CuGaC4N4 (P-43m), +0.75% uniaxial strain along [111]
functional: DD-RSH-CAM
calculated minimum direct energy gap: 7.474 eV

trigonal TiSn2SSe5 (P3m1, #156)
functional: mBEEF
remark: doubtful: it includes the strain energy of another functional's geometry
ΔE_f: -0.59 eV/atom

rhombohedral CaAgSeI (R-3m, #166)
functional: PET-OMat-S+D3(BJ) (machine-learned potential)
wavenumber of the lowest-lying optical phonon at the Brillouin zone centre (negative if imaginary): 29.07 cm-1

trigonal GaAlNAs (P3m1, #156), 9 GPa
functional: LDA+SOC
density of electronic states g(E) within roughly 0.2 eV on either side of the Fermi level: 0.143 states/eV per atom

Sn3Ge3C2 (R3m)
functional: GGA-PBEsol
V/N: 18.9 A^3/atom

monoclinic Cd4S3Te (Cm, #8), -1% [100] uniaxial strain
functional: r²SCAN
wavenumber of the lowest-lying optical phonon at the Brillouin zone centre (negative if imaginary): 30.77 cm-1

tetragonal Ba4CuZn (P4/mmm, #123)
functional: r2SCAN+SOC
calculated E_g: 0.00 eV

orthorhombic MgNi2P2 (Fmmm, #69)
functional: OFR2
calculated E_g: 0.00 eV

rhombohedral Y6WO12 (R-3, #148)
functional: rMGGAC
calculated E_g: 3.79 eV

trigonal AlBN2 (P3m1, #156), 2.5 GPa
functional: r²SCAN
remark: without LO-TO splitting
highest-frequency Γ mode without LO–TO splitting: 1031 cm-1

monoclinic CsRbAl2S4 (C2, #5)
functional: r2SCAN-L
calculated E_g: 3.78 eV

alpha-Li2O
functional: GGA-PBEsol
bulk modulus: 83 GPa
expt.: bulk modulus = 90 GPa (anti-fluorite)

orthorhombic CaMgCd2O4 (Cmmm, #65)
functional: r²SCAN
ΔE_mix vs. Cmmm CaMg3O4 and Cmmm CaCd3O4: 26.63 meV/atom

monoclinic Pb2Ge3 (C2/m, #12)
functional: GGA-PBEsol
remark: doubtful; metallic, and in good metals electrons carry most of the heat; the lattice part leaves out scattering by electrons, so may be too high
average lattice thermal conductivity at 300 K: 2.185 W/m·K
directionally averaged lattice thermal conductivity at 300 K without isotope scattering: 2.205 W/m·K

cubic Y3GaO (Pm-3m, #221)
functional: HSE
density of electronic states g(E) within roughly 0.2 eV on either side of the Fermi level: 0.493 states/eV per atom
isotropic shear modulus μ (Hill approximation): 51.18 GPa
E_Hill: 128.9 GPa
C11: 161.3 GPa
C12: 53.42 GPa
C44: 49.41 GPa

tetragonal TiCoAl5 (P4/mmm, #123)
functional: SCAN
ΔE_f: -0.45 eV/atom